CuAl2-type Sn2Fe | r²SCAN | ρ_calc 8.45 g cm⁻³ | decomposition energy (negative if stable) 124 meV/atom | atomization energy per atom 3.60 eV/atom | electronic density of states at the Fermi level N(E_F) 0.18 per eV per atom
VTaO4 in Cmmm, #65 | r2SCAN+U | ρ_calc 7.36 g cm⁻³
Nb3NiBiPb3O13 in Pc, #7 | r²SCAN | ρ_calc 7.65 g cm⁻³ | decomposition energy (negative if stable) 26 meV/atom | atomization energy per atom 5.53 eV/atom
Nb2Ge in Cmce, #64 | r²SCAN | ρ_calc 8.30 g cm⁻³ | decomposition energy (negative if stable) 81 meV/atom | atomization energy per atom 6.01 eV/atom | electronic density of states at the Fermi level N(E_F) 0.49 per eV per atom
Pt2NiO6 in C2/c, #15 | r2SCAN+U | ρ_calc 8.02 g cm⁻³ | decomposition energy (negative if stable) 101 meV/atom
Ag4Ca3I10 in P-1, #2 | r²SCAN | ρ_calc 4.62 g cm⁻³ | atomization energy per atom 2.89 eV/atom
kappa-Ga2O3 in Pna21 | GGA-PBEsol | ρ_calc 6.09 g cm⁻³ | decomposition energy (negative if stable) 12 meV/atom; vs observed: Ga2O3 (α, R-3c): density = 6.46 g/cm³
Ge9Si in I-4m2, #119 | r²SCAN | ρ_calc 5.03 g cm⁻³ | decomposition energy (negative if stable) 4 meV/atom | atomization energy per atom 3.95 eV/atom
BaTiO7Te2 in Ama2, #40 | r2SCAN+rVV10 | ρ_calc 5.68 g cm⁻³ | decomposition energy (negative if stable) 43 meV/atom | atomization energy per atom 5.11 eV/atom
Sn4Ag3KSi6As12 in R3m, #160 | r2SCAN+rVV10 | ρ_calc 5.16 g cm⁻³ | decomposition energy (negative if stable) 16 meV/atom | atomization energy per atom 3.60 eV/atom
Ag2Ba3Li2NaPo2Te6 in Cmm2, #35 | r2SCAN+rVV10 | ρ_calc 6.23 g cm⁻³ | decomposition energy (negative if stable) 20 meV/atom | atomization energy per atom 3.46 eV/atom | electronic density of states at the Fermi level N(E_F) 0.10 per eV per atom
Na2Zn9Al8 in R-3m | r²SCAN | ρ_calc 4.50 g cm⁻³ | atomization energy per atom 2.34 eV/atom | electronic density of states at the Fermi level N(E_F) 0.283 per eV per atom